We ran r²SCAN on amorphous Ru50Zr50 with one Zr atom replaced by Cu (mean across local environments, one per site) (remark: this method missed its lab check; a learned potential made the glass; only 1 site gave a value; sites were chosen for an easy hop of the host's atom) and found that its activation energy of the vacancy hop relative to that of Zr itself (difference in barriers minus vacancy binding) is 0.15 eV. When amorphous Ni50Zr50 with one Zr atom replaced by Au (mean across local environments, one per site) is calculated with r²SCAN (remark: this method missed its lab check; a learned potential made the glass; only 1 site gave a value; sites were chosen for an easy hop of the host's atom), the activation energy of the vacancy hop relative to that of Zr itself (difference in barriers minus vacancy binding) is 0.47 eV.